Calculated properties

compound; case; theory; Zr–Br interatomic distance (central atom to ligand) [Å]; θ_min(Br–Zr–Br) [deg]; largest ∠Br–Zr–Br [deg]
gaseous ZrBr3⁺; singlet, cation of: zirconium tribromide; ωB97X-D3(BJ); 2.390; 110; 111